{"formula": "PbLaFe2O6", "sg": "Imm2", "xc": "r2SCAN+U", "electrons per atom (filled shells, Pb 6s)": 1.9, "band centre from the Fermi level (filled shells, Pb 6s) [eV]": -5.65, "electrons per atom (filled shells, Pb 6p)": 0.9, "band centre from the Fermi level (filled shells, Pb 6p) [eV]": -3.68, "electrons per atom (filled shells, La 5d)": 1.1, "band centre from the Fermi level (filled shells, La 5d) [eV]": -3.61}
{"formula": "Sc4Pd2InGa", "sg": "R-3m", "xc": "r2SCAN", "interband ε2 (0.5 eV)": 24, "interband ε2 (0.75 eV)": 10, "interband ε2 (1 eV)": 8.3, "interband ε2 (1.25 eV)": 8.9, "interband ε2 (1.5 eV)": 8.9, "interband ε2 (2 eV)": 8.9}
{"formula": "NaMnVO4", "sg": "Pnma", "xc": "r2SCAN+U", "largest spin moment within a sphere [μB]": 4.13, "best other order less best altermagnet [meV per magnetic atom]": -1.2}
{"formula": "NbPd2Pt3", "sg": "P2_1/m", "xc": "r2SCAN", "interband ε2 (0.5 eV)": 83, "interband ε2 (0.75 eV)": 60, "interband ε2 (1 eV)": 43, "interband ε2 (1.25 eV)": 40, "interband ε2 (1.5 eV)": 44, "interband ε2 (2 eV)": 39}
{"formula": "LaAgSn2", "sg": "Cmcm", "xc": "r2SCAN", "states at Fermi level with spin-orbit coupling [per eV per atom]": 0.39}
{"formula": "PuMg2Sb2", "sg": "P-3m1", "xc": "r2SCAN+rVV10", "nearest neighbours (Mg–Sb) [Å]": 2.83, "nearest neighbours (Pu–Sb) [Å]": 3.25}
{"formula": "TiSn3O8", "sg": "Immm", "xc": "r2SCAN", "electron density of states mass [m_e]": 1.5, "effective density of conduction states at 300 K [per cm³]": 4.5e+19, "distance to the next conduction band [eV]": 0.43, "hole mass [m_e]": 1.7, "hole density of states mass [m_e]": 1.6, "effective density of valence states at 300 K [per cm³]": 5.2e+19}
{"formula": "SrAu4Al", "sg": "Cmcm", "xc": "r2SCAN", "states at the Fermi level [per eV per atom]": 0.29}
{"formula": "Ba3CdSi2O8", "sg": "P-3m1", "xc": "r2SCAN", "hole mass (in the ab plane) [m_e]": 7.3, "hole mass (along c) [m_e]": 2.0}
{"formula": "Sn2TeI2", "sg": "R-3m", "xc": "r2SCAN+SOC", "valence spin splitting [meV]": 0.00, "valence spin splitting coefficient α [eV Å]": 0.00, "conduction spin splitting [meV]": 0.00, "conduction spin splitting coefficient α [eV Å]": 0.00}
{"formula": "MgNi2TeO6", "sg": "P2_1/c", "xc": "r2SCAN+U", "gap slope with pressure [meV/GPa]": 38.4, "computed gap slope with log volume [eV]": -5.37, "computed least direct gap slope with log volume [eV]": -5.24, "log moment slope with log volume": 0.03, "hydrostatic bulk modulus [GPa]": 140}
{"formula": "P2TeO6F2", "sg": "P-3", "xc": "GW (G0W0@r2SCAN)", "computed band gap [eV]": 6.25}
{"formula": "Ba2MnScO6", "sg": "Fm-3m", "xc": "r2SCAN+U", "magnetic moment [μB per atom]": 0.40}
{"formula": "Gd(SeO3)Cl", "sg": "Pnma", "xc": "r2SCAN", "shear modulus [GPa]": 19.4, "Young's modulus [GPa]": 50.2, "Poisson ratio": 0.29, "density [g/cm³]": 4.61, "hydrostatic bulk modulus [GPa]": 31.0, "universal anisotropy index": 6.5}
{"formula": "Pd6SnTeS", "sg": "I4mm", "xc": "r2SCAN", "electrons per atom (filled shells, Pd 4d)": 9.3, "band centre from the Fermi level (filled shells, Pd 4d) [eV]": -3.14, "electrons per atom (filled shells, Sn 5s)": 1.4, "band centre from the Fermi level (filled shells, Sn 5s) [eV]": -8.14, "electrons per atom (filled shells, Sn 5p)": 2.5, "band centre from the Fermi level (filled shells, Sn 5p) [eV]": -4.50}
{"formula": "TiNbSnB", "sg": "P-6m2", "xc": "r2SCAN", "mean Bader charge (Ti) [e]": 1.42, "mean Bader charge (Nb) [e]": 1.10, "mean Bader charge (Sn) [e]": -0.74, "mean Bader charge (B) [e]": -1.78}
{"formula": "Ni2Ir", "sg": "Immm", "xc": "r2SCAN", "resistivity times mean free path along worst axis [×10⁻¹⁶ Ω m²]": 12.0, "spin polarisation of current [%]": 25}
{"formula": "TlLa2IO8", "sg": "C2/m", "xc": "r2SCAN", "computed band gap [eV]": 2.02}
{"formula": "Tl2TcClF5", "sg": "I4mm", "xc": "r2SCAN", "distance to the next valence band of its spin [eV]": 0.00}
{"formula": "Ba2PdAs2", "sg": "C2/m", "xc": "r2SCAN+rVV10", "plasma frequency [eV]": 1.99, "rms Fermi velocity [×10⁵ m/s]": 3.13, "resistivity times mean free path [×10⁻¹⁶ Ω m²]": 44.3, "lowest plasma frequency [eV]": 0.90, "highest plasma frequency [eV]": 3.07, "resistivity times mean free path along best axis [×10⁻¹⁶ Ω m²]": 21.9}
{"formula": "C10H8Ag3ClN2O4S2", "sg": "C2/c", "xc": "r2SCAN+rVV10 shifted to the HSE06 gap", "refractive index at long wavelengths": 1.97, "electronic permittivity": 3.89, "refractive index at 589 nm": 2.05, "birefringence at long wavelengths": 0.325, "birefringence at 589 nm": 0.392, "Abbe number": 15}
{"formula": "Ba2Cu2In", "sg": "Cmmm", "xc": "r2SCAN", "elastic constant (C11) [GPa]": 52.4, "elastic constant (C12) [GPa]": 17.8, "elastic constant (C13) [GPa]": 25.4, "elastic constant (C22) [GPa]": 30.9, "elastic constant (C23) [GPa]": 25.0, "elastic constant (C33) [GPa]": 48.1}
{"formula": "ZrIrAs", "sg": "Imm2", "xc": "r2SCAN", "electrons per atom (filled shells, As 4p)": 3.6, "band centre from the Fermi level (filled shells, As 4p) [eV]": -4.84}
{"formula": "RbLiRe2O8", "sg": "C2/m", "xc": "r2SCAN shifted to the HSE06 gap", "refractive index at long wavelengths": 1.80, "electronic permittivity": 3.24, "refractive index at 589 nm": 1.84, "birefringence at long wavelengths": 0.033, "birefringence at 589 nm": 0.035, "Abbe number": 31}